When Co2Cs3Cl9 in P-3m1, no. 164 is calculated with r²SCAN+U+rVV10, the density is 3.73 g/cm³, the energy above competing phases is 82 meV/atom and the states at Fermi level is 0.43 per eV per atom. We ran r²SCAN+D4 on W3Te2SeS3 in Cm and found that its density is 8.61 g/cm³ and its energy above competing phases is 60 meV/atom. When Pd2FeO6 in P2, no. 3 is calculated with r²SCAN+U, the density is 6.25 g/cm³, the energy above competing phases is 102 meV/atom and the states at Fermi level is 0.12 per eV per atom. We ran r²SCAN+rVV10 on PaO2F in R-3m, no. 166 and found that its density is 9.16 g/cm³, its energy above competing phases is 47 meV/atom and its cohesive energy is 7.29 eV/atom.